Simulation summary

Compound & Case & Functional & Remark & Result \\
\hline
clean copper (111) surface & reaction CoCp(CO)2 → Co(CO)2* + C5H5* (CoCp(CO)2 = dicarbonyl(cyclopentadienyl)cobalt) at a full inhibitor layer of aniline (bound by aniline → C6H6N* + ½ H2; 5.4 per nm²), less one molecule per cell,, 1.48 nm² slab cell, gas phase at 10 Pa & transition-state theory on rev-vdW-DF2//r2SCAN+rVV10 & not checked against measurements; from a constrained structure, not a true saddle; the inhibitors move aside, over an unknown barrier; with estimated vibrations & base-10 logarithm of the unimolecular rate constant from the adsorbed state in s⁻¹ at 250 °C -20.2 \\
amorphous HfO$_2$ with a surface F density of 6.7 nm⁻² & tricarbonyl(trimethylenemethane)ruthenium adsorbed on a full inhibitor layer of butanethiol (bound by BuSH + F* → C4H9S* + HF; 4.2 per nm²), surface cell area 1.19 nm² & r2SCAN+rVV10 & one patch of a glass that a learned potential made; the slab has a lower form & d$_{min}$(H_molecule–H_inhibitor) 2.26 angstrom; precursor Ru height above the top non-hydrogen atom of the undisturbed layer 0.5 angstrom; net Bader charge on the adsorbed molecule -0.01 e \\
clean tungsten (110) surface & reaction Si(OH)(OtBu)3 → Si(OH)(OtBu)2* + OtBu* (Si(OH)(OtBu)3 = tris(tert-butoxy)(hydroxy)silane) at a full inhibitor layer of (dimethylamino)trimethylsilane (bound by SiMe3(NMe2) → SiC5H14N* + ½ H2; 2.0 per nm²), 1.48 nm² slab cell, gas phase at 10 Pa & transition-state theory on rev-vdW-DF2//r2SCAN+rVV10 & not checked against measurements; from a constrained structure, not a true saddle; the inhibitors move aside, over an unknown barrier; with estimated vibrations & base-10 logarithm of the unimolecular rate constant from the adsorbed state in s⁻¹ at 250 °C -53.4 \\
TiN(100) (clean surface) & inhibitor layer of octylphosphonic acid (bound by OctPO3H2 → PC8H18O3* + ½ H2), surface cell area 1.78 nm² & r2SCAN+rVV10 & this method missed its lab check on layers' densities and losses; its electronic state is in doubt; the layer may not be full & saturated surface coverage, with filling stopped when sites run out or the energy gain per further molecule is more than 2.0 eV below that of the first 5.0 molecules per nm² \\
NiAl(110) (clean surface) & reaction BuSH → SBu* + H* (by S-H scission; BuSH = butanethiol), surface cell area 0.92 nm² & r2SCAN+rVV10 & not checked against measurements & annealed-surface reaction energy, separated reactants to adsorbed products -2.02 eV \\
clean ruthenium (0001) surface & reaction Ru(tmm)(CO)3 → Ru(tmm)(CO)2* + CO* (Ru(tmm)(CO)3 = tricarbonyl(trimethylenemethane)ruthenium) at a full inhibitor layer of butylsilane (bound by SiH3(nBu) → SiC4H10* + H2; 6.3 per nm²), less one molecule per cell,, surface cell area 1.57 nm² & optB88-vdW//r2SCAN+rVV10 & not checked against measurements; a spectator ligand has slipped on or left its metal; other bonds change too; the inhibitors move aside, over an unknown barrier; the reference layer relaxed to a lower form & reaction energy to the adsorbed products, relative to the separated reactants 2.68 eV \\
clean molybdenum (110) surface & reaction [C4H9S]* + InCp → C5H5* + [C4H9S]In (InCp = (cyclopentadienyl)indium) at a full inhibitor layer of butanethiol (bound by BuSH → C4H9S* + ½ H2; 5.9 per nm²), less one molecule per cell,, surface cell area 1.54 nm² & optB88-vdW//r2SCAN+rVV10 & not checked against measurements & energy of the separated products relative to the separated reactants 2.03 eV \\
amorphous SiO2 with 4.1 OH per nm² & (cyclopentadienyl)tris(dimethylamido)zirconium adsorbed on a full inhibitor layer of (dimethylamino)trimethylsilane (bound by SiMe3(NMe2) + H* → SiC3H9* + C2H7N; 2.8 per nm²), less one molecule per cell,, 1.45 nm² cell, gas at 10 Pa & transition-state theory on ωB97M-V//r2SCAN+rVV10 & not checked against measurements; one patch of a glass that a learned potential made; the slab has a lower form; with estimated vibrations & common logarithm of the fraction of sites occupied by the intact molecule at equilibrium at 250 °C, disregarding reactions -8.0 \\